Q: What does PBEsol give for ordered Ca2IrPtAl0.5Ga0.5 (C2)?
A: The formation energy from the elements is -0.75 eV/atom.

Task: estimate the r2SCAN result for CrSi6Ti2 (C222).
Answer: formation energy from the elements -0.38 eV/atom